Computed values

We ran PBEsol on tetragonal (P42/nmc) ZrO2 with Sm on 6.25% of the cation sites and compensating vacancies on 1.56% of the O sites (stress-free, one quasi-random Zr30Sm2O63 cell) (remark: the same calculation in r2SCAN+rVV10 missed its lab check) and found that its energy referenced to the polar Pca21 structure is -2.5 meV per formula unit.